At the DFT (r2SCAN) level, boron incorporated on the silicon sublattice (BSi) (site 3 of 4) in Ge₅Si₂ [Cm] (1 of 12 replaced) shows a calculated widest DOS gap near the Fermi level EF of 0.570 eV and a calculated HOMO-LUMO gap of 0.000 eV. According to DFT-LDA, sulfur incorporated on the oxygen sublattice (SO) (site 1 of 3) in hexagonal perovskite Ba₅Ta₄O₁₅ (1 of 15 replaced) has a calculated widest DOS gap near the Fermi level EF of 2.002 eV and a calculated HOMO-LUMO gap of 2.002 eV. In experiments on undoped Ba5Ta4O15 (hexagonal layered perovskite, P-3m1), the optical gap is 3.97 eV (powder, 298 K, UV-vis diffuse reflectance). At the HISS level, a neutral O vacancy (site 2 of 2) in La2NiGaO6 [C2/m] (40-atom cell) shows a calculated widest DOS gap near the Fermi level EF of 1.747 eV, a calculated HOMO-LUMO gap of 1.747 eV and a largest atomic spin magnetic moment of 1.721 μB. According to hybrid DFT (HSE06), a neutral yttrium-on-ruthenium antisite (YRu) in KYRuH₆ [F-43m] (72-atom supercell) has a calculated widest DOS gap near the Fermi level EF of 1.682 eV, a calculated HOMO-LUMO gap of 1.682 eV and a total spin moment per cell of 1 μB.